Within HSE06, Sn2WMoS8 [P3m1] (remark: doubtful: the gap is so narrow that the bands may be inverted) is found to have a hole mass (harmonic mean over directions) of 0.733 m_e.
PbMnBr2I2 [C2/m] was studied in rVV10 (remark: doubtful), where its hole mass (harmonic mean over directions) equals 0.580 m_e.
Within LDA, GaAl2P2Sb [I-4m2] is found to have a hole mass (harmonic mean over directions) of 0.214 m_e.
Rb2MgSiSe4 [I-42m] was studied in r2SCAN, where its hole mass (harmonic mean over directions) equals 1.451 m_e.
Zn2AsN3 [Cmc21] was studied in LDA, where its hole mass (harmonic mean over directions) equals 0.918 m_e.
Within r2SCAN, NaLi2N9 [C2/m] (remark: doubtful) is found to have a hole mass (harmonic mean over directions) of 2.052 m_e.
Within AK13, AuBS2 [P21] is found to have a hole mass (harmonic mean over directions) of 0.774 m_e.
Within rMGGAC, CaRhO6Cl [P312] is found to have a hole mass (harmonic mean over directions) of 2.276 m_e.
CsHSe [Pm] was studied in LDA (remark: doubtful), where its hole mass (harmonic mean over directions) equals 0.808 m_e.
CaMoSe4 [I41/a] was studied in TASK, where its hole mass (harmonic mean over directions) equals 0.941 m_e.
Within PBEsol, ZnSc4As4S [R3m] is found to have a hole mass (harmonic mean over directions) of 2.032 m_e.
Al3GaAsSb3 [Pmm2] was studied in r2SCAN, where its hole mass (harmonic mean over directions) equals 0.178 m_e, its highest zone-centre vibration of the computed cell equals 347.3 cm⁻¹ and its energy of mixing from Ga4AsSb3 and Al4AsSb3 in the Pmm2 structure equals 11.67 meV/atom.